DFT results

When the Sc$_{3}$CAs(100) surface [Cmcm] (5.3 Å thick) is calculated with r²SCAN, the DOS within ~0.2 eV of E$_{F}$ is 0.650 states/eV per atom.

When the (010) surface of ScAu5 [C2/m] (8.1 Å film) is calculated with GGA-PBEsol, the DOS within ~0.2 eV of E$_{F}$ is 0.481 states/eV per atom.

When a sheet of TaMoSe4 [Pm] (2 layers) is calculated with rVV10, the DOS within ~0.2 eV of E$_{F}$ is 0.610 states/eV per atom.

We ran GGA-PBEsol on a (11$\bar{2}$0)-oriented film of Zr$_{4}$CSb$_{2}$As (about 7 Å thick, with bismuth in place of the outermost antimony) and found that its DOS within ~0.2 eV of E$_{F}$ is 0.641 states/eV per atom.

When the ScSnTe(100) surface [P4/nmm] (10.1 Å thick) is calculated with r2SCAN+SOC, the DOS within ~0.2 eV of E$_{F}$ is 0.556 states/eV per atom.

We ran r2SCAN+rVV10 on Ti$_{2}$Au [I4/mmm] and found that its DOS within ~0.2 eV of E$_{F}$ is 0.422 states/eV per atom and its mean magnitude of the group velocity on the Fermi surface is 4.296 10⁵ m/s.

When the V$_{2}$Ru$_{2}$Ga(110) surface [Cmcm] (11.9 Å thick) is calculated with OFR2, the DOS within ~0.2 eV of E$_{F}$ is 0.702 states/eV per atom.

When the MnPdAl$_{2}$(110) surface [P4/mmm] (4.0 Å thick) is calculated with r²SCAN, the DOS within ~0.2 eV of E$_{F}$ is 0.549 states/eV per atom, the spin polarization near E$_{F}$ is -18.43 % and the highest spin magnetic moment among all atomic sites is 3.572 μB.